| Crystal | Symmetry | Case | Theory | Remark | Formation enthalpy [eV] |
|---|---|---|---|---|---|
| SnZnAgZr | Pmmm | neutral Zr-on-Zn antisite (ZrZn), vs. pure elements, 32 atoms/cell | DFT-HSE06 | doubtful: it includes the strain energy of another functional's geometry | 0.34 |